Calculated properties

[r2SCAN] rhombohedral Hf3C2 (R-3m, no. 166): ρλ along the worst axis = 22.7 ×10⁻¹⁶ Ω m²